Simulation summary

When monoclinic TiTaMo [C2/m] is calculated with r2SCAN, the R at λ = 450 nm is 52 %, the R at λ = 550 nm is 54 %, the R at λ = 633 nm is 57 % and the R at λ = 650 nm is 58 %.
When cubic Nb<sub>2</sub>CrMn [Fm-3m] is calculated with r2SCAN, the net spin moment is 0.17 μB per atom.